Q: What does ωB97M-V//ωB97X-D3(BJ) give for the gas-phase dissociative electron attachment e⁻ + Zn(NMe2)2 → Zn(NMe2) + NMe2⁻ (remark: not checked against measurements)?
A: The thermochemical threshold at 0 K is 2.50 eV.

Task: estimate the HSE06-D3(BJ)//r²SCAN+rVV10 result for the reaction N-H* + Ru(tmm)(CO)3 → N-Ru(CO)3(tmm·H)* (Ru(tmm)(CO)3 = tricarbonyl(trimethylenemethane)ruthenium) at a full inhibitor layer of HCOOH (bound by HCOOH + NH2* → CHO2* + NH3; 4.3 per nm²), less one molecule per cell, on non-crystalline Si3N4 with 4.3 surface NH2 and 4.3 surface NH per square nanometer (1.16 nm² supercell) (remark: not checked against measurements; from a constrained structure, not a true saddle; its edge-sharing tetrahedra may be unusually reactive; one patch of a glass that a learned potential made; the slab has a lower form; the true top may be higher).
Answer: ETS relative to the separated reactants 0.78 eV, ΔE‡ (from the adsorbed state) 1.44 eV and increase in TS energy caused by the inhibitor, relative to the uninhibited surface, each at its best site 0.43 eV